Crystal	Space group	System	Theory	Mean shortest distance from Ga to any other atom [Å]
Al3Ga3N3P2As	P1	superlattice period 2 + 2	r²SCAN	2.005